Calculated properties

Task: estimate the r2SCAN+D3(BJ) result for CdSn2ZnO4 (Imm2) (at 1.5 GPa) (remark: doubtful).
Answer: average electron effective mass 1.84 m0

Task: estimate the GGA-PBE result for ZnAgPt₆ (P4/mmm, no. 123) (remark: doubtful: it includes the strain energy of another functional's geometry).
Answer: formation energy -0.13 eV per atom